Simulation summary

formula & space group & case & functional & remark & result \\
\hline
Si3Ge (P-4m2) with Sn on 3.12% of the Ge sites (3.8×10²⁰ cm⁻³) & - & ordered alloy, periodic array of neutral dopants, at the undoped r2SCAN lattice, no spin-orbit coupling & HSE06 on r2SCAN geometries & not checked against measurements & energy of the conduction valley at 0.33 of the way from Γ to Z relative to the band edge (undoped host) 0.180 eV; change on doping in the energy of the conduction valley at 0.33 of the way from Γ to Z relative to the band edge 0.005 eV \\
F-doped silicon oxide (SiOF) with 7 at.% F (amorphous Si$_{36}$F$_{8}$O$_{68}$ model) & - & reaction Si-F + NH3 → Si-NH2 + HF of one molecule with one Si-F bond, at one 1.58 Å bond picked for a low transition state, with the attacked Si bonded to F at 1.58, O at 1.60, O at 1.61 and O at 1.62 Å, and the leaving F to Si at 1.58 Å, the 2nd of 2 such & r2SCAN+rVV10 & this method missed its lab check on reaction energies; the glass is a bond-switching model & reaction energy (from the free gas and the empty glass, with the by-product removed to the gas, negative if favourable) 0.74 eV \\
aqueous cleavage of the Si-O bond of Si(OCH3)2(CH2OC(O)(CH2CH2CH3))-OCH3 by OH⁻ & - & 3 additional explicit H₂O, etchant at 1 mol L⁻¹, associative reaction path & ωB97M-V/C-PCM//B3LYP-D4 & this method missed its lab check & Gibbs energy barrier at 25 °C (largest rise from the reactants or any minimum reached first) 60.8 kJ/mol; log10 of the Eyring rate per bond in s⁻¹ (25 °C, 1 mol/L of etchant) 2.1 \\
gas-phase reaction ZrCpBr3 → ZrCpBr2 + Br & - & - & a collision-limit estimate on ωB97M-V//PBE0-D3(BJ) & not checked against measurements & log10 of an upper bound on the high-pressure rate constant in s⁻¹ (200 °C) -23.6; log10 of an upper bound on the high-pressure rate constant in s⁻¹ (300 °C) -16.3; log10 of an upper bound on the high-pressure rate constant in s⁻¹ (400 °C) -11.2 \\
OH* on Co(0001) & - & - & rev-vdW-DF2 & - & net Bader charge on the adsorbate -0.57 e; work function change on adsorption (one adsorbate per 0.85 nm²) -0.54 eV; highest harmonic wavenumber of the adsorbate 3648 cm-1 \\
amorphous MoO3 with 4.1 OH per nm² (a model of molybdenum's native oxide) & - & reaction O-[C6H11]* + MoCl5 → O-MoCl4* + [C6H11]Cl at a full inhibitor layer of 3-hexyne (bound by hexyne + H* → C6H11*; 2.7 per nm²), less one molecule per cell,, 1.46 nm² cell & optB88-vdW//r2SCAN+rVV10 & not checked against measurements; a structure isn't fully relaxed; one patch of a glass that a learned potential made & reaction energy (from the separated reactants to the adsorbed products) -0.06 eV \\
SiH$_{2}$N(CH$_{3}$)$_{2}$(ads) → SiHN(CH$_{3}$)$_{2}$(ads) + H(ads) on the W(110) surface & - & - & harmonic transition-state theory on optB88-vdW//rev-vdW-DF2 & the same calculation in rev-vdW-DF2 missed its lab check on barriers & log10 of the backward rate constant in s⁻¹ (300 °C, per site at unit coverages) 10.5 \\
non-crystalline TiO$_{2}$ with 4.1 surface OH groups per square nanometer & - & full inhibitor layer of trimethoxy(propyl)silane (bound by Si(nPr)(OMe)3 + H* → SiC5H13O2* + CH4O), 1.46 nm² surface unit cell, packing density 2.0 molecules/nm² & rev-vdW-DF2//r2SCAN+rVV10 & r2SCAN+rVV10 missed its lab check on layers' densities and losses; one patch of a glass that a learned potential made; sensitive to the site & mean reaction energy per molecule -0.79 eV; reaction energy of putting back the most weakly held molecule -0.64 eV \\
gas-phase dissociation AlMe(AsH3) → AlMe + AsH3 & - & - & B2GP-PLYP-D3(BJ)//ωB97X-D3(BJ) & not checked against measurements & bond dissociation energy at 0 K 0.12 eV \\
gas-phase reaction CH2CCHC(CH2)OH → CH2CCCCH2 + H2O & - & - & ωB97M-V//PBE0-D3(BJ) & this method missed its lab check on main-group barriers & activation enthalpy at 298 K (one step) 320.8 kJ/mol \\
unsupported (101) nanosheet comprising 6 cationic layers of t-ZrO$_{2}$ (P42/nmc) & - & indexed on a 3.6 × 3.6 × 5.2 Å cell, bare, doped with 1 Ge for Zr per 45 Å² cell, dopants in the second cation layer & one-shot HSE06 on r2SCAN+rVV10 orbitals and geometries & not checked against measurements & solution energy (taking up rutile GeO2 and giving off monoclinic ZrO2) 0.157 eV per Ge \\
a-InGaZnO (In:Ga:Zn = 5:1:6) & - & O atom (of a hydroxyl; neighbours Zn at 2.03 Å (which has 4 O), In at 2.29 Å (5 O); H at 0.988 Å; 0.99 Å from the defect) at interstitial H (charge -1; as a hydroxyl; nearest metals In at 2.6 Å, Zn at 2.6 Å, In at 2.7 Å, Zn at 2.7 Å and In at 2.8 Å) & r2SCAN ΔSCF & a learned potential made the glass; the structure isn't a minimum in HSE06; it may ionize in a larger cell; metals trap two of the electrons, and in HSE06 such forms are almost never as stable as charge +1; without the cell's charged background, about 0.2 eV higher per unit of positive charge & core-level O 1s binding-energy shift (relative to its element's mean in the defect-free film) 0.50 eV \\
wurtzite AlN with Mg on 25% of the cation sites and Ta on 12.5% of the cation sites & - & (0001) film at -3% biaxial strain, one quasi-random Al30Mg12Ta6N48 cell & r2SCAN+rVV10 & not checked against measurements & longitudinal sound speed along c at open circuit 8.55 km/s \\
In–Sb bond cleavage in In(OH)$_{2}$(H$_{2}$O)-SbH$_{2}$ (a cluster model of InSb) by HCl in aqueous solution & - & 3 additional explicit water molecules, 1 M preassociated etchant, incoming ligand binds to the metal first & ωB97M-V/C-PCM//B3LYP-D4 & this method missed its lab check; the vibrations don't confirm a saddle; includes the metal's uptake of water; the metal may hold too few waters & Gibbs energy of the third transition state relative to the separated reactants (In-Sb breaks, 25 °C) -4.2 kJ/mol \\
BN & F-43m & interstitial fluorine, N$_{defect}$ = 1e20 cm^-3, charge state -1, free-carrier scattering omitted & PBEsol (partly with r2SCAN force constants) + T-matrix and Boltzmann transport & the same calculation in r2SCAN missed its lab check on dopants that give free carriers; the defect's scattering is probably a little low & mean phonon-defect scattering rate (3 THz) 0.56 ns⁻¹; mean phonon-defect scattering rate (4 THz) 1.9 ns⁻¹; mean phonon-defect scattering rate (6 THz) 13 ns⁻¹; mean phonon-defect scattering rate (8 THz) 280 ns⁻¹; mean phonon-defect scattering rate (12 THz) 130 ns⁻¹; mean phonon-defect scattering rate (16 THz) 170 ns⁻¹ \\
CH$_{2}$NH(ads) → CHNH(ads) + H(ads) on Si-terminated NbSi$_{2}$(10-12) & - & - & optB88-vdW//rev-vdW-DF2 & the same calculation in rev-vdW-DF2 missed its lab check & activation barrier from the adsorbed reactant 0.70 eV; energy of the transition state relative to the gas-phase reactant -1.17 eV \\